1. NaVSe₂ (R3̄m, No. 166): PBEsol ΔEf -0.84 eV/atom
2. YHfC₄ (Pmmm, No. 47), -0.5% biaxial strain in the (001) plane: revPBE density of electronic states g(E) within roughly 0.2 eV on either side of the Fermi level 0.203 states/eV per atom
3. TaMo₃S₆Te₂ (P6̄m2, No. 187): LDA calculated bandgap 0.00 eV
4. GeSb₂Se₂Te₂, sheet, on the lattice of SnSb2Se2Te2: PBE calculated bandgap 0.00 eV
5. Ga₃Nb₃N₈ (Pm, No. 6), +2% biaxial strain in the (100) plane: PBE distance from gallium to the furthest atom in its first coordination sphere 2.013 angstrom, lattice strain Δd/d0 of the (100) planes -2.065 %
6. ordered Sn₀.₁₂₅Si₀.₈₇₅ (I4̄2m, No. 121): r²SCAN bulk elastic modulus 88 GPa
7. MnFeSb (P-62m): PET-OMat-S (machine-learned potential) Voigt–Reuss–Hill shear modulus 18.95 GPa, Hill Young's modulus EH 53.44 GPa, elastic tensor component C11 123.3 GPa, elastic tensor component C12 98.03 GPa, elastic tensor component C13 89.43 GPa, elastic tensor component C33 102.6 GPa
8. Nb₂Ru₃Co₃ (P4̄m2, No. 115), +1% uniaxial strain along [100], other dimensions held: PBEsol density of electronic states g(E) within roughly 0.2 eV on either side of the Fermi level 1.082 states/eV per atom, strain energy per atom 1.209 meV/atom, stress along the uniaxial loading direction (positive for tension) 3.627 GPa